{"compound": "(210) In₃AlAs₄ surface", "space_group": "No. 215", "method": "r2SCAN", "E_surf [J/m²]": 0.77}
{"compound": "(511) W₈MnAl surface", "space_group": "No. 65", "method": "r2SCAN", "E_surf [J/m²]": 3.13}
{"compound": "(012) Mn₃NiSb₃ surface", "space_group": "No. 62", "method": "r2SCAN", "remark": "perhaps lowered by a distortion", "E_surf [J/m²]": 0.67}
{"compound": "(202̄1) MnFeSi surface", "space_group": "No. 189", "method": "r2SCAN", "E_surf [J/m²]": 2.10}
{"compound": "(311) C15 NbCo₂ surface", "method": "r2SCAN", "E_surf [J/m²]": 2.70}
{"compound": "(011̄5) Cu₃Si₂ surface", "space_group": "No. 166", "method": "r2SCAN", "E_surf [J/m²]": 0.85}
{"compound": "(102̄) NbCu₂Au₁₅In₂ surface", "space_group": "No. 6", "method": "r2SCAN", "E_surf [J/m²]": 0.87}
{"compound": "(103) IrCu₂Zn surface", "space_group": "No. 129", "method": "r2SCAN", "E_surf [J/m²]": 1.69}
{"compound": "CaCuSF", "space_group": "P4/nmm", "system": "(101) surface", "method": "r2SCAN", "E_surf [J/m²]": 0.75}
{"compound": "(111) WFeGe surface", "space_group": "No. 216", "system": "no spin", "method": "r2SCAN", "remark": "may be polar", "E_surf [J/m²]": 2.72}
{"compound": "Al2(TeO3)3", "space_group": "P63/m", "system": "(10-11) surface", "method": "r²SCAN+rVV10", "E_surf [J/m²]": 0.49}
{"compound": "(112) MgGa₂SnN₄ surface", "space_group": "No. 121", "method": "r2SCAN", "remark": "may be polar", "E_surf [J/m²]": 2.05}
{"compound": "(101̄1) calcium metaborate surface", "space_group": "No. 173", "method": "r2SCAN", "E_surf [J/m²]": 1.02}
{"compound": "(410) molybdenum monoboride surface", "space_group": "No. 62", "method": "r2SCAN", "E_surf [J/m²]": 2.56}
{"compound": "(110) Na₂BiSbO₆ surface", "space_group": "No. 14", "method": "r2SCAN", "remark": "may be polar", "E_surf [J/m²]": 1.15}
{"compound": "CaPd6Ag", "space_group": "P4/mmm", "system": "(001) surface", "method": "r2SCAN", "E_surf [J/m²]": 1.40}
{"compound": "(0001) CsLa₂Y₂Te₅ surface", "space_group": "No. 166", "system": "another cut", "method": "r²SCAN+rVV10", "E_surf [J/m²]": 0.62}
{"compound": "(101̄) Li₂MgSnSe₄ surface", "space_group": "No. 4", "method": "r²SCAN+rVV10", "E_surf [J/m²]": 0.42}
{"compound": "(0001) Ti₄WC₄N surface", "space_group": "No. 194", "method": "r2SCAN", "E_surf [J/m²]": 3.37}
{"compound": "MnGe", "space_group": "P63/mmc", "system": "(20-21) surface", "method": "r2SCAN", "E_surf [J/m²]": 1.29}
{"compound": "(101̄1) SrSi₄O₉ surface", "space_group": "No. 188", "method": "r2SCAN", "remark": "perhaps lowered by a distortion", "E_surf [J/m²]": 1.37}
{"compound": "(001) SrCa₂N₂ surface", "space_group": "No. 60", "method": "r²SCAN+U", "remark": "may be polar", "E_surf [J/m²]": 1.03}
{"compound": "(010) BaSrLaInO₅ surface", "space_group": "No. 62", "method": "r2SCAN", "E_surf [J/m²]": 0.99}
{"compound": "(112) BaZnIn₆ surface", "space_group": "No. 123", "method": "r2SCAN", "E_surf [J/m²]": 0.56}
{"compound": "(212) Y₂RuIr surface", "space_group": "No. 123", "method": "r2SCAN", "E_surf [J/m²]": 1.80}
{"compound": "(001) Tl₂Mg₁₂Cd₄InAlSe₁₈ surface", "space_group": "No. 1", "method": "r2SCAN", "E_surf [J/m²]": 0.19}
{"compound": "PbSeO3", "space_group": "P21/m", "system": "(11-2) surface", "method": "r²SCAN+rVV10", "E_surf [J/m²]": 0.41}
{"compound": "(010) ZnIn₂SiP₄ surface", "space_group": "No. 7", "method": "r²SCAN+rVV10", "E_surf [J/m²]": 0.75}
{"compound": "(001) Sc₁₅Hf₆Hg₄Cd₂B₃₆ surface", "space_group": "No. 12", "method": "r2SCAN", "E_surf [J/m²]": 0.73}
{"compound": "(123̄1) Ba₃Ga₃Sn₂SbO₁₄ surface", "space_group": "No. 150", "method": "r2SCAN", "E_surf [J/m²]": 1.01}
{"compound": "LaTiGe3", "space_group": "P63/mmc", "system": "(0001) surface", "method": "r2SCAN", "E_surf [J/m²]": 1.30}
{"compound": "(201) Hf₃O surface", "space_group": "No. 65", "method": "r2SCAN", "E_surf [J/m²]": 2.06}